According to PBEsol+DMFT, TaTiSi2C4 [#156] has a maximum PM-phase persistent d-shell moment of 0.005 Bohr magnetons, a largest instantaneous d-shell magnetic moment of 1.458 Bohr magnetons and a QP mass enhancement of 1.017.

According to DFT-HSE06, Ba2SrNBi [P4/mmm] has a calculated bandgap energy of 0.3 eV.

At the HISS level, Zn3PtSn8 [#221] shows a calculated bandgap energy of 0.0 eV.

According to SevenNet-0 (machine-learned potential), Ba8PdPtP2 [#12] has a formation enthalpy of -0.8 eV per atom.

According to DFT-HSE06, MgPtTe [#216] has a calculated bandgap energy of 0.0 eV.

According to BEEF-vdW, Zr3Se2 [#139] has a bulk modulus of 51 GPa.

According to mTASK, NaAlSe2 [#5] has a calculated Eg^dir of 6.060 eV.

According to DFT-r2SCAN, SrMg2Y [#225] has a mean free path of electrons at 300 K of 5.408 nm.

According to DFT-PBEsol, Cd4SSe2Te [#115] has an electron band mass of 0.05 m0.

At the TASK level, B5N3PAs [#44] shows an electron band mass of 0.32 m0.

According to DFT-r2SCAN, MoRu3 [P63/mmc] has an ab-plane electron-phonon resistivity at 300 K of 29.83 μΩ·cm, a c-axis electron-phonon resistivity at 300 K of 15.24 μΩ·cm, a total EPC strength λ of 0.782 and a mean free path of electrons at 300 K of 3.705 nm.

According to DFT-HSE06, CaCuGa3 [F222] has a density of states N(E) averaged over approximately EF ± 0.4 eV of 0.289 states/eV per atom and a maximum zone-centre phonon frequency ω_max of the modelled cell of 244.3 1/cm.

At the DFT-HSE06 level, Li3PTeSe3 [Cm] (-0.75% biaxial strain in the (100) plane) shows a calculated Eg^dir of 2.620 eV.

At the MACE-MPA-0 (machine-learned potential) level, Sc2Zr2Cd [#139] shows a bulk modulus of 67 GPa.

At the DFT-r2SCAN level, SrPb5Te6 [#12] (at 1.5 GPa) shows a calculated bandgap energy of 1.4 eV.

According to rev-vdW-DF2, ZnAg [#129] (remark: doubtful) has a mean Fermi speed of 11.46 10⁵ m/s.

At the DFT-r2SCAN level, SrCa2AgN [#123] shows a density of states N(E) averaged over approximately EF ± 0.2 eV of 0.549 states/eV per atom, an orientationally averaged unscreened plasma frequency of 3.441 eV, a bare in-plane plasma frequency ωp,ab of 3.395 eV, a Drude plasma energy ħω_p along the c axis of 3.530 eV, a bulk resistivity × MFP, directional mean of 21.07 10⁻¹⁶ Ω m² and a basal-plane ρλ of 21.82 10⁻¹⁶ Ω m².

According to DFT-PBEsol, ScYTl2Te3S [Pm] has a calculated bandgap energy of 0.5 eV.

According to DFT-HSE06, HfNbMo2N4 [#156] (remark: doubtful: it includes the strain energy of another functional's geometry) has a formation enthalpy of -0.7 eV per atom.

At the DFT-HSE06 level, Ba2Te2SeS [P1] (+2.4% biaxial strain in the (001) plane, other dimensions held) shows a calculated bandgap energy of 1.4 eV.

According to DFT-r2SCAN, Co2AgSi2 [P4/mbm] has a D_calc of 7.850 g cm⁻³, a ⟨dNN⟩ of 2.398 angstrom, a lattice parameter a of 6.755 angstrom, a c lattice constant of 2.613 angstrom and a ⟨d⟩ from the Ag site to its 14 NNs of 2.773 angstrom.

At the DFT-r2SCAN level, Co2NiCu3Sn6 [#148] (at 16 GPa) shows a lattice parameter a of 6.690 angstrom, a c lattice constant of 14.65 angstrom, a D_calc of 9.471 g cm⁻³, a ⟨dNN⟩ of 2.468 angstrom, a minimum first-shell distance around Sn of 2.497 angstrom and a longest Sn bond length in the first coordination shell of 2.590 angstrom.

According to DFT-r2SCAN, Lu3ScSe3O4 [#38] (remark: doubtful) has a static refractive index n(0) averaged over directions of 4.047.

At the DFT-HSE06 level, Nb2AuC [#166] (+0.5% biaxial strain in the (10-10) plane) shows a lowest q = 0 optical phonon frequency ν_opt (minus sign if imaginary) of 73.33 1/cm.